{"formula": "tetragonal Ti-V-Fe compound TiVFe₂(110) surface", "sg": "P4/mmm, No. 123", "case": "thickness t = 4.1 Å", "xc": "DFT-PBEsol", "remark": "doubtful", "mean distance to the nearest neighbour [Å]": 2.314, "shortest distance between two atoms [Å]": 2.270}
{"formula": "orthorhombic tungsten hafnium oxide WHfO₄(100) surface", "sg": "Pmmm, No. 47", "case": "thickness t = 7.6 Å", "xc": "DFT-PBEsol", "mean distance to the nearest neighbour [Å]": 1.948, "distance between the film's outermost nuclei [Å]": 6.381, "shortest distance between two atoms [Å]": 1.889}
{"formula": "tetragonal potassium lanthanum titanium oxide KLaTi₂O₆(100) surface", "sg": "I4̄2m, No. 121", "case": "thickness t = 8.3 Å", "xc": "DFT-PBE", "mean distance to the nearest neighbour [Å]": 2.013, "distance between the film's outermost nuclei [Å]": 7.602, "shortest distance between two atoms [Å]": 1.778}
{"formula": "CdInAlO4", "sg": "R3m", "case": "(11-20) surface, 8.3 Å film", "xc": "DFT-PBEsol", "mean distance to the nearest neighbour [Å]": 1.969, "distance between the film's outermost nuclei [Å]": 7.290, "shortest distance between two atoms [Å]": 1.780}
{"formula": "tetragonal SnSiO₄(100) surface", "sg": "P4̄2₁m, No. 113", "case": "thickness t = 6.7 Å", "xc": "DFT-PBEsol", "mean distance to the nearest neighbour [Å]": 1.790, "distance between the film's outermost nuclei [Å]": 6.514, "shortest distance between two atoms [Å]": 1.687}
{"formula": "tetragonal Pb₄TeSSe₂(110) surface", "sg": "P4mm, No. 99", "case": "thickness t = 15.4 Å", "xc": "DFT-PBEsol", "mean distance to the nearest neighbour [Å]": 2.880, "distance between the film's outermost nuclei [Å]": 12.75, "shortest distance between two atoms [Å]": 2.734}
{"formula": "monoclinic WMoS₃Se", "sg": "Cm, No. 8", "case": "2D form, 2 monolayers", "xc": "PBE+D3(BJ)", "mean distance to the nearest neighbour [Å]": 2.423, "height between the outermost atoms [Å]": 9.478, "mean spacing of the layers [Å]": 6.179}
{"formula": "tetragonal W-Mo compound W₂Mo(001) surface", "sg": "I4/mmm, No. 139", "case": "thickness t = 18.9 Å", "xc": "DFT-PBEsol", "mean distance to the nearest neighbour [Å]": 2.684, "distance between the film's outermost nuclei [Å]": 16.95, "shortest distance between two atoms [Å]": 2.612}
{"formula": "RuCuAl2", "sg": "P4/mmm", "case": "(110) surface, 4.3 Å film", "xc": "DFT-PBEsol", "mean distance to the nearest neighbour [Å]": 2.539, "distance between the film's outermost nuclei [Å]": 2.283, "shortest distance between two atoms [Å]": 2.520}
{"formula": "trigonal lead silicide PbSi₅(112̄0) surface", "sg": "P3m1, No. 156", "case": "thickness t = 6.0 Å", "xc": "DFT-PBEsol", "mean distance to the nearest neighbour [Å]": 2.380, "distance between the film's outermost nuclei [Å]": 5.043, "shortest distance between two atoms [Å]": 2.281}
{"formula": "tetragonal lanthanum manganese arsenide LaMnAs(100) surface", "sg": "P4/nmm, No. 129", "case": "thickness t = 10.0 Å", "xc": "DFT-PBEsol", "mean distance to the nearest neighbour [Å]": 2.531, "distance between the film's outermost nuclei [Å]": 8.427, "shortest distance between two atoms [Å]": 2.333}
{"formula": "cubic Co-Fe-Al compound Co₂FeAl(110) surface", "sg": "Fm3̄m, No. 225", "case": "thickness t = 6.0 Å", "xc": "DFT-PBEsol", "mean distance to the nearest neighbour [Å]": 2.403, "distance between the film's outermost nuclei [Å]": 4.250, "shortest distance between two atoms [Å]": 2.383}
{"formula": "CSi3", "sg": "P3m1", "case": "(11-20) surface, 6.8 Å film", "xc": "DFT-PBEsol", "mean distance to the nearest neighbour [Å]": 1.976, "distance between the film's outermost nuclei [Å]": 6.500, "shortest distance between two atoms [Å]": 1.821}
{"formula": "tetragonal Zr-Ni-In compound Zr₂Ni₂In(100) surface", "sg": "P4/mbm, No. 127", "case": "thickness t = 3.6 Å", "xc": "DFT-PBEsol", "mean distance to the nearest neighbour [Å]": 2.516, "distance between the film's outermost nuclei [Å]": 1.986, "shortest distance between two atoms [Å]": 2.471}
{"formula": "Fe-Ni compound Fe₃Ni₂", "case": "(0001) thin film, thickness ≈ 8 Å, indexed as {111} in the underlying cubic cell, Ru substituted for the outermost Fe", "xc": "DFT-PBE", "mean distance to the nearest neighbour [Å]": 2.380, "height between the outermost atoms [Å]": 7.333, "distance from a replaced site to the nearest atom of the rest of the film [Å]": 2.436}
{"formula": "alpha-MoSi2", "sg": "I4/mmm", "case": "(110) surface, 9.1 Å film", "xc": "DFT-PBE", "mean distance to the nearest neighbour [Å]": 2.551, "distance between the film's outermost nuclei [Å]": 6.820, "shortest distance between two atoms [Å]": 2.525}
{"formula": "VCrAs2", "sg": "Pmc21", "case": "(010) surface, 12.3 Å film", "xc": "DFT-PBEsol", "mean distance to the nearest neighbour [Å]": 2.359, "distance between the film's outermost nuclei [Å]": 10.55, "shortest distance between two atoms [Å]": 2.286}
{"formula": "K-Hg compound KHg₂", "case": "(110) thin film, ~11 Å thick, outermost Hg replaced by In", "xc": "DFT-PBEsol", "mean distance to the nearest neighbour [Å]": 3.104, "height between the outermost atoms [Å]": 9.971, "distance from a replaced site to the nearest atom of the rest of the film [Å]": 2.838}
{"formula": "monoclinic hafnium tantalum selenide HfTaSe₄", "sg": "P2/m, No. 10", "case": "2D form, 1-layer-thick film", "xc": "PBE+D3(BJ)", "mean distance to the nearest neighbour [Å]": 2.620, "height between the outermost atoms [Å]": 3.282, "lattice constant a [Å]": 3.579, "lattice constant b [Å]": 6.218}
{"formula": "orthorhombic titanium vanadium silicide TiVSi₄(110) surface", "sg": "F222, No. 22", "case": "thickness t = 8.1 Å", "xc": "DFT-PBE", "mean distance to the nearest neighbour [Å]": 2.471, "distance between the film's outermost nuclei [Å]": 7.105, "shortest distance between two atoms [Å]": 2.418}
{"formula": "SrGa2Al2", "sg": "C2/m", "case": "(010) surface, 8.8 Å film", "xc": "DFT-PBEsol", "mean distance to the nearest neighbour [Å]": 2.766, "distance between the film's outermost nuclei [Å]": 7.016, "shortest distance between two atoms [Å]": 2.587}
{"formula": "Ni3Sn-type LaAl₃(0001) surface", "case": "thickness t = 9.2 Å", "xc": "DFT-PBEsol", "mean distance to the nearest neighbour [Å]": 2.856, "distance between the film's outermost nuclei [Å]": 6.811, "shortest distance between two atoms [Å]": 2.759}
{"formula": "monoclinic magnesium antimonide MgSb₂(010) surface", "sg": "P2₁/m, No. 11", "case": "thickness t = 4.0 Å", "xc": "DFT-PBEsol", "mean distance to the nearest neighbour [Å]": 2.785, "distance between the film's outermost nuclei [Å]": 1.951, "shortest distance between two atoms [Å]": 2.755}
{"formula": "hexagonal W-Cu compound WCu₅(101̄0) surface", "sg": "P6₃22, No. 182", "case": "thickness t = 11.6 Å", "xc": "DFT-PBEsol", "mean distance to the nearest neighbour [Å]": 2.494, "distance between the film's outermost nuclei [Å]": 10.25, "shortest distance between two atoms [Å]": 2.448}
{"formula": "rhombohedral Bi₂Te₂S", "sg": "R3̄m, No. 166", "case": "2D form, 3 monolayers", "xc": "PBE+D3(BJ)", "mean distance to the nearest neighbour [Å]": 3.006, "height between the outermost atoms [Å]": 26.62, "mean spacing of the layers [Å]": 9.795}
{"formula": "tetragonal Pt-Mn compound PtMn(110) surface", "sg": "P4/mmm, No. 123", "case": "thickness t = 10.1 Å", "xc": "DFT (r2SCAN)", "remark": "not the ground state", "mean distance to the nearest neighbour [Å]": 2.671, "distance between the film's outermost nuclei [Å]": 8.565, "shortest distance between two atoms [Å]": 2.613}
{"formula": "RbC₂N₃", "case": "(100) thin film, ~9 Å thick, outermost N replaced by As", "xc": "DFT-PBEsol", "mean distance to the nearest neighbour [Å]": 1.581, "height between the outermost atoms [Å]": 8.971, "distance from a replaced site to the nearest atom of the rest of the film [Å]": 1.709}
{"formula": "CdZnTe2", "sg": "R3m", "case": "(11-20) surface, 9.0 Å film", "xc": "DFT-PBE", "mean distance to the nearest neighbour [Å]": 2.688, "distance between the film's outermost nuclei [Å]": 7.559, "shortest distance between two atoms [Å]": 2.624}
{"formula": "BiSb", "sg": "P21/m", "case": "(010) surface, 9.0 Å film", "xc": "DFT-PBE", "mean distance to the nearest neighbour [Å]": 2.954, "distance between the film's outermost nuclei [Å]": 6.753, "shortest distance between two atoms [Å]": 2.893}
{"formula": "hexagonal Co-Cu compound CoCu(112̄0) surface", "sg": "P6̄m2, No. 187", "case": "thickness t = 4.9 Å", "xc": "DFT-PBEsol", "mean distance to the nearest neighbour [Å]": 2.348, "distance between the film's outermost nuclei [Å]": 3.652, "shortest distance between two atoms [Å]": 2.297}
{"formula": "rhombohedral InGaAsSb(112̄0) surface", "sg": "R3m, No. 160", "case": "thickness t = 8.6 Å", "xc": "DFT-PBEsol", "mean distance to the nearest neighbour [Å]": 2.564, "distance between the film's outermost nuclei [Å]": 7.658, "shortest distance between two atoms [Å]": 2.464}
{"formula": "monoclinic SnGeBi₄Te₈", "sg": "C2/m, No. 12", "case": "2D form, 1-layer-thick film", "xc": "rev-vdW-DF2", "mean distance to the nearest neighbour [Å]": 3.058, "height between the outermost atoms [Å]": 11.23, "lattice constant a [Å]": 4.376, "lattice constant b [Å]": 7.594}